Computed values

NiAs-type nickel bismuthide by HSE (remark: not checked against measurements) => resistivity–mean free path product for transport along a, constant-λ approximation 8.99 ×10⁻¹⁶ Ω m², resistivity–mean free path product for transport along c, constant-λ approximation 10.8 ×10⁻¹⁶ Ω m², ρλ averaged over directions at constant λ 9.52 ×10⁻¹⁶ Ω m²
Zr3As2 (Pnma), r2SCAN structure, axes b < c < a by r²SCAN => resistivity–mean free path product for transport along a, constant-λ approximation 31.8 ×10⁻¹⁶ Ω m², product of bulk resistivity and electron mean free path for current along b, with constant mean free path 39.1 ×10⁻¹⁶ Ω m², resistivity–mean free path product for transport along c, constant-λ approximation 26.2 ×10⁻¹⁶ Ω m², ρλ product (constant mean free path, from the direction-averaged conductivity) 31.5 ×10⁻¹⁶ Ω m²
CaZn11 (I4_1/amd, no. 141), after r2SCAN structural relaxation by GGA-PBEsol => resistivity–mean free path product for transport along a, constant-λ approximation 21.4 ×10⁻¹⁶ Ω m², resistivity–mean free path product for transport along c, constant-λ approximation 25.4 ×10⁻¹⁶ Ω m², ρλ product (constant mean free path, from the direction-averaged conductivity) 22.6 ×10⁻¹⁶ Ω m²
ZrAl3-type Pd3Tl (I4/mmm), r2SCAN structure by GGA-PBEsol => resistivity–mean free path product for transport along a, constant-λ approximation 38.8 ×10⁻¹⁶ Ω m², resistivity–mean free path product for transport along c, constant-λ approximation 47.1 ×10⁻¹⁶ Ω m², ρλ product (constant mean free path, from the direction-averaged conductivity) 41.2 ×10⁻¹⁶ Ω m²
HfNi3 (R-3m), r2SCAN structure by HSE => resistivity–mean free path product for transport along a, constant-λ approximation 49.0 ×10⁻¹⁶ Ω m², resistivity–mean free path product for transport along c, constant-λ approximation 21.4 ×10⁻¹⁶ Ω m², ρλ product (constant mean free path, from the direction-averaged conductivity) 34.3 ×10⁻¹⁶ Ω m²
YNi4B (P6/mmm, no. 191) by r²SCAN + SOC (remark: not checked against measurements) => resistivity–mean free path product for transport along a, constant-λ approximation 24.9 ×10⁻¹⁶ Ω m², resistivity–mean free path product for transport along c, constant-λ approximation 9.26 ×10⁻¹⁶ Ω m², ρλ averaged over directions at constant λ 15.9 ×10⁻¹⁶ Ω m²
alpha-MgPd3, after r2SCAN structural relaxation by GGA-PBEsol => resistivity–mean free path product for transport along a, constant-λ approximation 10.5 ×10⁻¹⁶ Ω m², resistivity–mean free path product for transport along c, constant-λ approximation 20.7 ×10⁻¹⁶ Ω m², ρλ product (constant mean free path, from the direction-averaged conductivity) 12.6 ×10⁻¹⁶ Ω m²
SnTa3S6 (P6_3/mcm, no. 193), after r2SCAN structural relaxation by GGA-PBEsol => resistivity–mean free path product for transport along a, constant-λ approximation 25.7 ×10⁻¹⁶ Ω m², resistivity–mean free path product for transport along c, constant-λ approximation 366 ×10⁻¹⁶ Ω m², ρλ product (constant mean free path, from the direction-averaged conductivity) 37.3 ×10⁻¹⁶ Ω m²
LaAuBi2 (P4/nmm, no. 129), after r2SCAN structural relaxation by LAK (remark: without dispersion, so weakly bound layers or chains may lie too far apart) => resistivity–mean free path product for transport along a, constant-λ approximation 18.2 ×10⁻¹⁶ Ω m², resistivity–mean free path product for transport along c, constant-λ approximation 36.8 ×10⁻¹⁶ Ω m², ρλ product (constant mean free path, from the direction-averaged conductivity) 21.9 ×10⁻¹⁶ Ω m²
BaZnSn (P63/mmc), r2SCAN structure by GGA-PBEsol => resistivity–mean free path product for transport along a, constant-λ approximation 54.7 ×10⁻¹⁶ Ω m², resistivity–mean free path product for transport along c, constant-λ approximation 139 ×10⁻¹⁶ Ω m², ρλ product (constant mean free path, from the direction-averaged conductivity) 68.6 ×10⁻¹⁶ Ω m²
Y3Ge5 (Fdd2), r2SCAN structure, axes a < c < b by HSE => resistivity–mean free path product for transport along a, constant-λ approximation 33.7 ×10⁻¹⁶ Ω m², product of bulk resistivity and electron mean free path for current along b, with constant mean free path 19.5 ×10⁻¹⁶ Ω m², resistivity–mean free path product for transport along c, constant-λ approximation 58.2 ×10⁻¹⁶ Ω m², ρλ product (constant mean free path, from the direction-averaged conductivity) 30.5 ×10⁻¹⁶ Ω m²
L12 NbZn3, after r2SCAN structural relaxation by LAK => product of bulk resistivity and electron mean free path, ρ₀λ, for constant mean free path 15.1 ×10⁻¹⁶ Ω m²
Lu4Ru7Ge6 (Im-3m, no. 229), after r2SCAN structural relaxation by GGA-PBEsol => product of bulk resistivity and electron mean free path, ρ₀λ, for constant mean free path 23.9 ×10⁻¹⁶ Ω m²
zirconium diphosphide (Pnma, no. 62), DFT-r2SCAN optimised structure, b_0 < a_0 < c_0 by LAK => resistivity–mean free path product for transport along a, constant-λ approximation 38.3 ×10⁻¹⁶ Ω m², product of bulk resistivity and electron mean free path for current along b, with constant mean free path 48.0 ×10⁻¹⁶ Ω m², resistivity–mean free path product for transport along c, constant-λ approximation 96.8 ×10⁻¹⁶ Ω m², ρλ product (constant mean free path, from the direction-averaged conductivity) 52.4 ×10⁻¹⁶ Ω m²
LiRhGa2 (Fm-3m, no. 225), after r2SCAN structural relaxation by r²SCAN + SOC => product of bulk resistivity and electron mean free path, ρ₀λ, for constant mean free path 8.26 ×10⁻¹⁶ Ω m²
Li4RhH5 (I4/mmm, no. 139), after r2SCAN structural relaxation by LAK => resistivity–mean free path product for transport along a, constant-λ approximation 19.7 ×10⁻¹⁶ Ω m², resistivity–mean free path product for transport along c, constant-λ approximation 15.8 ×10⁻¹⁶ Ω m², ρλ product (constant mean free path, from the direction-averaged conductivity) 18.2 ×10⁻¹⁶ Ω m²